First-principles data

WHfO<sub>4</sub> (No. 31), +1.2% biaxial strain parallel to (001)
functional: PBE
longest distance from Hf to its first shell of neighbours: 2.136 Å
strain normal to the (001) plane: -1.584 %

HfPb<sub>2</sub>GeN<sub>4</sub> (No. 8), uniaxial strain ε = +1% along [100]
functional: PBE
longest distance from Hf to its first shell of neighbours: 2.076 Å
mean transverse strain: -0.235 %